Simulation summary

Formula & Symmetry & Case & Method & Remark & Result \\
\hline
WAs & Pnma & on the lattice of WP & r²SCAN & - & bulk modulus K 331 GPa \\
Si$_{4}$H$_{8}$N$_{2}$S$_{2}$ & C2/c & -3% biaxial strain in the (100) plane & r2SCAN+rVV10 & - & calculated VBM–CBM gap 3.49 eV \\
In$_{2}$ScB$_{2}$N$_{5}$ & R3m & - & GGA-PBEsol & - & volume 11.3 Å³/atom \\
Mg3Nb2S8 & C2/m & - & GGA-PBEsol & doubtful & effective mass of electrons 1.83 m0 \\
HfRuRhIn & P$\bar{4}$3m & +3% biaxial strain in the (111) plane, other dimensions held & r²SCAN & - & average nearest-neighbor distance 2.770 Å; shortest Ru nearest-neighbour distance 2.739 Å; longest Ru–X distance (X = first-shell neighbor) 2.849 Å \\
La2CdS4 & Fd-3m & - & WC & - & effective mass of electrons 0.24 m0 \\
LaIr$_{2}$Al$_{2}$ & I4/mmm & - & SOGGA & - & volume 18.5 Å³/atom \\
Hg3Cd5S7Se & P3m1 & on the lattice of Hg3Zn5S7Se & PBE0@PBE & - & calculated VBM–CBM gap 1.85 eV \\
YCu$_{2}$Sn$_{2}$ & P4/nmm & +2% biaxial strain in the (001) plane, other dimensions held & r2SCAN+D3(BJ)-ATM & doubtful & density of states N(E) averaged over approximately E$_{F}$ ± 0.2 eV 0.303 states/eV per atom \\
MgZnS$_{2}$ & P$\bar{4}$m2 & -0.75% biaxial strain in the (001) plane & GGA-PBEsol & without LO-TO splitting & highest phonon wavenumber at q = 0 (without LO–TO splitting) 355 1/cm \\
CaY$_{2}$O$_{4}$ & Fd$\bar{3}$m & on the lattice of CaLa2O4 & MACE-MPA-0+D3(BJ) (machine-learned potential) & - & v$_{L}$ (polycrystal) 5.416 km s⁻¹; S-wave velocity of the polycrystalline material 3.320 km s⁻¹; Debye temperature from elastic constants 412.4 K \\
In2Hf2O7 & C2/m & - & GGA-PBEsol & - & volume 15.0 Å³/atom \\
MgYAu$_{2}$ & Amm2 & - & r²SCAN & - & heat of formation -0.74 eV atom⁻¹ \\
NaLi2Y3S6 & C2/m & - & GGA-PBEsol & - & m$_{h}$* (harmonic average over directions) 0.875 m0; G$_{VRH}$ 31.83 GPa; Young's modulus (Voigt–Reuss–Hill average) 78.82 GPa; VRH Poisson's ratio 0.238; v$_{L}$ (polycrystal) 5.261 km s⁻¹ \\
VMn2Si & P4/mmm & +3% biaxial strain in the (001) plane & r²SCAN & doubtful & magnetic moment per atom 0.81 Bohr magnetons per atom \\
PbSb2O6 & P-31m & -4.5% biaxial strain in the (0001) plane & LDA & - & effective mass of electrons 0.36 m0 \\